Simulation summary

Within PET-OMAD-S (machine-learned potential), rhombohedral BeHgZn2S4 in R3m is found to have an enthalpy of formation of -0.7 eV/atom.
tetragonal RhCo3Ni2Ga6 in I4/mmm (ε_biax = -1.5% in the (110) plane) was studied in r2SCAN meta-GGA, where its theoretical Eg equals 0.0 eV.
monoclinic WAs2 in C2/m (ε_biax = +1.6% in the (001) plane) was studied in PET-OMAD-S (machine-learned potential), where its V/N equals 17 Å3/atom.
Ga4C2SSe in I-4 was studied in DFT (PBEsol), where its lowest zone-center optical phonon frequency (negative if imaginary) equals 101.3 cm⁻¹.
triclinic Ge4RuP4 in P1 was studied in HSE06 hybrid DFT, where its V/N equals 18 Å3/atom.
monoclinic ordered CuSbSe0.75S0.25Te in Pm was studied in rev-vdW-DF2 (remark: doubtful: the gap is so narrow that the bands may be inverted), where its electron effective mass equals 0.08 m0.
Within HSE06 hybrid DFT, trigonal ordered GaSi0.5Ge0.5O3 in P31m (under 6 GPa pressure) is found to have a volume change of -3.851 %.
MgZn4Se2Te3 in R3m was studied in r2SCAN meta-GGA, where its theoretical Eg equals 1.2 eV.
Within DFT (PBEsol), BaCoS2O8 in R-3 is found to have a maximum local spin moment of 2.623 Bohr magnetons.
hexagonal V4ZnAlC2 in P-6m2 was studied in HSE06 hybrid DFT, where its theoretical Eg equals 0.0 eV.
Within SevenNet-l3i5 (machine-learned potential), cubic Cs3SF in Pm-3m is found to have a polycrystalline longitudinal sound velocity of 2.578 km/s, a transverse acoustic velocity vT in polycrystalline form of 1.355 km/s and a θD^el of 135.3 K.
Within r2SCAN meta-GGA, hexagonal Ta3GaC2 in P63/mmc is found to have a V/N of 13 Å3/atom.
BaPb3O4 in Cmmm was studied in r2SCAN meta-GGA (remark: doubtful), where its electron effective mass equals 0.18 m0.
Within HISS, tetragonal In2BiS in P4/mmm (remark: without LO-TO splitting) is found to have a highest Γ-point phonon frequency of 159 cm⁻¹.
CoPd4NiSn2 in Amm2 was studied in r2SCAN meta-GGA, where its theoretical Eg equals 0.0 eV.
Within HSE06 hybrid DFT, monoclinic BaMg2Hg3O6 in C2/m (remark: doubtful: it includes the strain energy of another functional's geometry) is found to have an enthalpy of formation of -1.5 eV/atom.
Within SCAN+rVV10, monoclinic GaVO4 in P2/c is found to have a photon energy at which the absorption coefficient reaches 10 μm⁻¹ of 2.414 eV, a 589 nm reflectivity of 28.52 %, an index of refraction at 589 nm of 3.287, an Im(ñ) at 589 nm of 0.122, an index of refraction at 193 nm of 2.121 and an Im(ñ) at 193 nm of 1.244.
monoclinic Nb8Co4SnSb3 in Cm (ε_biax = -2.4% in the (100) plane) was studied in r2SCAN meta-GGA, where its first-shell Sb bond distance (max.) equals 2.953 angstrom and its relative change in the (100) interplanar spacing equals 3.420 %.
Ru8Ag in I4/mmm (on the lattice of Ni8Ag) was studied in DFT (PBEsol), where its avg. NN distance rNN equals 2.459 angstrom and its average nearest-neighbor distance at the 12-coordinate Ru site equals 2.499 angstrom.
rhombohedral YbOCl in R-3m was studied in HSE06+D3 (remark: 4f levels left out), where its theoretical smallest direct gap equals 6.491 eV and its hole effective mass mh* harmonically averaged over directions equals 2.119 m0.
tetragonal Mn4Co5 in I4/mmm was studied in DFT (PBEsol), where its V/N equals 11 Å3/atom.
Within HSE06+D3, monoclinic CH7N3O3 in P21/c is found to have a lattice constant a of 3.712 angstrom, a unit-cell edge length b of 11.36 angstrom, a unit cell dimension c of 11.16 angstrom, a ρ of 1.559 g/cm³, an avg. NN distance rNN of 1.108 angstrom and a lattice parameter β (conventional cell) of 99.31 degrees.
Within MACE-MPA-0 (machine-learned potential), trigonal Mo2ZrSe5Te in P3m1 (remark: doubtful: it includes the strain energy of another functional's geometry) is found to have an enthalpy of formation of -0.6 eV/atom.
orthorhombic LaAuO2 in Pnnm (+1.5% (010) biaxial strain, out-of-plane dimension fixed) was studied in HSE06 hybrid DFT, where its electron effective mass equals 0.39 m0.